Computed values

## TiSi<sub>3</sub>O<sub>8</sub> (Immm), nitrogen on the oxygen site (site 2 of 3), substituted fraction x = 1/24
PBE results
remark: doubtful: it includes the strain energy of another functional's geometry
energy of substitution: 4.5 eV

## Nb<sub>2</sub>Se<sub>3</sub>Te (P3m1), neutral tellurium antisite on the selenium site (site 2 of 3), referenced to the elemental phases, 24 atoms per supercell, biaxial ε<sub>∥</sub> = +1% in (0001)
PET-OMAD-S (machine-learned potential) results
remark: doubtful: it includes the strain energy of another functional's geometry
formation enthalpy: 0.7 eV

## Nb<sub>2</sub>WCrN<sub>2</sub> (P4mm)
PET-OMat-S (machine-learned potential) results
atomic volume: 12 A^3/atom

## potassium(111) (Im-3m), 9.0-Å-thick slab
PBEsol results
remark: doubtful
D(E) averaged from about 0.2 eV below to about 0.2 eV above E<sub>F</sub>: 1.032 states/eV per atom

## Ag5CuSn2 (Pmm2), neutral Ag vacancy (site 1 of 3), 32-atom cell, from the pure elements
PBEsol results
formation enthalpy: 0.4 eV

## WMoN<sub>2</sub>(11-20) (P3m1), 8.7-Å-thick slab
PBEsol results
vacuum work function: 4.2 eV

## NbSSe (R3m)
LDA results
remark: doubtful: it includes the strain energy of another functional's geometry
ΔE<sub>f</sub>: -1.1 eV per atom

## AlSc<sub>2</sub>N<sub>3</sub> (C2/m)
PBE results
atomic volume: 11 A^3/atom

## Pb4S3Se (P4/mmm), P substituting for S (site 1 of 2), 1 in 12
MACE-MPA-0 (machine-learned potential) results
energy of substitution: 1.7 eV

## boron phosphide (P6<sub>3</sub>/mmc), 2D sheet, 2 layers thick
HSE06 results
E<sub>vac</sub> − E<sub>VBM</sub>: 5.5 eV

## nickel monoaluminide, (110)-oriented slab, slab thickness of about 10 Å
PBEsol results
vacuum work function: 4.9 eV

## CdI2-type magnesium iodide
GLLB-SC results
calculated direct gap E<sub>g</sub>,dir: 6.320 eV

## NbWMo(010) (Fmm2), 9.0-Å-thick slab
PBE results
vacuum work function: 4.7 eV

## AlP (I-4m2), Si substituting for P, under -0.8% of biaxial strain in the (001) plane, 1 in 27
PBE results
remark: doubtful: the moment doesn't fit the electron count, so bands are partly filled on this k-mesh
net spin magnetization integrated over the cell: 0.501 μB
largest local magnetic moment (spin contribution): 0.069 μB

## MgZn<sub>2</sub>S<sub>3</sub>, (010)-oriented slab, ~12 Å thick ({110} of the parent cubic lattice)
PBE0@PBE results
E<sub>vac</sub> − E<sub>VBM</sub>: 7.2 eV

## BaAlSi(11-20) (P-6m2), 6.4-Å-thick slab
PBEsol results
calculated E<sub>gap</sub>: 0.0 eV

## AgCu<sub>2</sub>Sn(100) (P2<sub>1</sub>/m), 10.0-Å-thick slab
SevenNet-0 (machine-learned potential) results
surface formation energy: 0.6 J m⁻²

## Ag<sub>3</sub>In(10-10) (P-3m1), 5.2-Å-thick slab
PBEsol results
remark: doubtful
vacuum work function: 4.5 eV

## alpha-BaSnP<sub>2</sub>O<sub>8</sub>, neutral oxygen vacancy (site 2 of 3), 36 atoms per supercell, pure elements as reference
revPBE results
remark: doubtful: it includes the strain energy of another functional's geometry
formation enthalpy: 3.4 eV

## FeCoNi2 (Pmm2), (110) surface, 4.1 Å film
r2SCAN results
magnetic moment per atom: 1.6 μ_B/atom

## Nb<sub>4</sub>W<sub>8</sub>TaMo (Amm2)
PET-OMat-S (machine-learned potential) results
ΔE<sub>f</sub>: -0.1 eV per atom

## LaYBi<sub>2</sub>Se<sub>4</sub> (P4/mmm)
PBE results
ΔE<sub>f</sub>: -0.9 eV per atom

## CaCdGeP<sub>2</sub> (P6<sub>3</sub>mc), gold on the cadmium site, substituted fraction x = 1/6
PBE+D3 results
remark: doubtful
net spin magnetization integrated over the cell: 0.000 μB
largest local magnetic moment (spin contribution): 0.000 μB

## HfWN<sub>2</sub> (P-6m2)
PBEsol results
remark: without LO-TO splitting
highest Γ-point phonon frequency: 600 cm-1